Computed values

crystal	symmetry	method	result
KBS2O8	P4/ncc	r²SCAN	electron Fröhlich parameter αe 2.98; electron-polaron binding energy Eb 180 meV; polaronic electron mass 1.1 m₀; hole–LO-phonon Fröhlich coupling αh 9.38; average longitudinal optical (LO) phonon energy 58 meV
LiMgAs	F-43m	r²SCAN	electron Fröhlich parameter αe 0.598; electron-polaron binding energy Eb 24 meV; polaronic electron mass 0.34 m₀; hole–LO-phonon Fröhlich coupling αh 0.914; hole polaron binding energy 38 meV; polaron-renormalised hole mass 0.80 m₀
La2ScSbO7	Imma	r²SCAN	electron Fröhlich parameter αe 2.19; electron-polaron binding energy Eb 144 meV; polaronic electron mass 0.94 m₀; hole–LO-phonon Fröhlich coupling αh 3.44; hole polaron binding energy 231 meV; polaron-renormalised hole mass 3.4 m₀
CsHoCdTe3	Cmcm	r2SCAN+rVV10 and r2SCAN	electron Fröhlich parameter αe 1.78; electron-polaron binding energy Eb 29 meV; polaronic electron mass 0.74 m₀; hole–LO-phonon Fröhlich coupling αh 1.67; hole polaron binding energy 27 meV; polaron-renormalised hole mass 0.61 m₀